Simulation summary

| formula | symmetry | method | remark | result | measured |
|---|---|---|---|---|---|
| CuAl3O6 | R-3 | r2SCAN | - | volume 8.7 Å³/atom | - |
| lanthanum orthovanadate (LaVO₄) | P6₂22 | r2SCAN | - | magnetic moment 0.00 μB/atom | - |
| Tc₂Re₂Al₆La₆Sr₉O₃₅ | C2/m | r2SCAN | - | largest atomic moment 1.39 μB; magnetisation 0.00 T | - |
| K₂VO₉Se₂ | Cc | r2SCAN | - | formation energy -1.54 eV/atom | - |
| silicon(II) oxide (SiO) | C2 | r2SCAN | - | theoretical band gap 0.70 eV | - |
| aluminium oxide hydroxide (AlO(OH)) | Pca2₁ | r2SCAN | - | formation energy -2.47 eV/atom | Al2O3(H2O) (phase not stated): formation enthalpy = -479 kcal/mol (298 K) |
| Sc₂YLaO₆ | Pmc2₁ | r2SCAN | - | magnetic moment 0.00 μB/atom | - |
| CrYLaO₆ | P1̄ | PET-MAD, harmonic, on a structure that the potential relaxed and DFT didn't | - | lowest optical phonon at Γ (negative if imaginary) by a learned potential 66 cm⁻¹; highest phonon at Γ without the LO shift by a learned potential 967 cm⁻¹; lowest phonon among the waves that double the cell (negative if imaginary) by a learned potential 41 cm⁻¹; most imaginary phonon (negative, or 0 if there is none) by a learned potential 0 cm⁻¹; top of the phonon spectrum by a learned potential 990 cm⁻¹; mean phonon frequency by a learned potential 356 cm⁻¹ | - |
| InCr₂Nb₃ | P1̄ | r2SCAN | - | formation energy 0.02 eV/atom | - |
| Mg3BeO4 | Cm | HSE06 | - | theoretical least direct gap 6.13 eV; density 3.45 g/cm³ | - |
| Pt₃SrSe₄(110) surface | Pm3̄n | r2SCAN+rVV10 | - | surface energy 0.85 J/m2 | - |
| Ag2Zn2O5 | P-3m1 | r2SCAN | - | formation energy -0.62 eV/atom | - |
| Ga₈FeTb₂ | P4/mmm | r2SCAN | 4f levels left out | theoretical band gap 0.00 eV | - |
| GeNbO₄ | Pna2₁ | r2SCAN | - | density 5.38 g/cm³; energy above competing phases 71 meV/atom; cohesive energy 5.91 eV/atom | - |
| HfK₅O₃N | Pbca | r2SCAN+rVV10 | - | formation energy -1.60 eV/atom | - |
| Sn₅Ge₄ | P3̄m1 | r2SCAN | - | volume 29.5 Å³/atom | - |
| Ni₈Fe₄Pa | I4/mmm | r2SCAN | - | formation energy -0.18 eV/atom | - |
| Be₂Nb₃TiB₆ | P6/mmm | r2SCAN | - | bulk modulus 256 GPa | - |
| GaZrAg₂ | Pmma | r2SCAN | - | volume 18.3 Å³/atom | - |
| PdSi₃ | Cmce | r2SCAN | - | density 5.25 g/cm³; energy above competing phases 315 meV/atom; cohesive energy 4.47 eV/atom; states at Fermi level 0.28 per eV per atom | - |
| magnesium tellurite (MgTeO₃) | Cmc2₁ | r2SCAN+rVV10 | - | density 4.40 g/cm³; cohesive energy 4.46 eV/atom | - |
| ZrAu₄O₄ | C2/c | r2SCAN | - | formation energy -1.10 eV/atom | - |
| RuMg₃O₅ | C2/m | r2SCAN | - | theoretical band gap 0.00 eV | - |
| HgCu₂SiTe₂S₂ | C2 | r2SCAN | - | volume 23.3 Å³/atom | - |
| SnAg₂Te₃ | P3̄m1 | r2SCAN+rVV10 | - | theoretical band gap 0.00 eV | SnAg2Te3 (phase not stated): band gap = 0.08 eV (electrical) |
| GaAuSiF₆ | P2 | r2SCAN | - | density 4.67 g/cm³; energy above competing phases 77 meV/atom; cohesive energy 4.48 eV/atom; states at Fermi level 0.05 per eV per atom | - |
| ScSbF₆ | P1 | r2SCAN+rVV10 | - | formation energy -3.35 eV/atom | - |
| VPdCuP2 | P-4m2 | r2SCAN+rVV10 | - | volume 16.1 Å³/atom | - |
| MgSb₅ | P3̄m1 | r2SCAN+rVV10 | - | magnetic moment 0.00 μB/atom | - |
| La-438 (La₄Ni₃O₈) | I4/mmm | r2SCAN+U | - | largest atomic moment 1.39 μB; magnetisation 0.00 T; lead of parallel spins over the best other order -64 meV per magnetic atom | - |
| MoTl₂Se₄ | C2 | r2SCAN+rVV10 | - | volume 27.4 Å³/atom | - |
| S₆O₁₈ | P1̄ | r2SCAN+D4 | - | theoretical band gap 6.08 eV | - |